In-Ga-Zn oxide (amorphous, 1:3:6 metal atomic ratio), Zn atom (bonded to 4 O; 3.94 Å from the defect) at an O vacancy (charge 0; the missing O was bonded to 1 Ga and 2 Zn; nearest metals Zn at 1.3 Å, Ga at 1.6 Å, Ga at 2.8 Å, Zn at 2.9 Å and Zn at 3.4 Å) / HSE06 on r²SCAN geometries (remark: such values missed their lab check; a learned potential made the glass) / quadrupole coupling C_Q of ⁶⁷Zn -24.6 MHz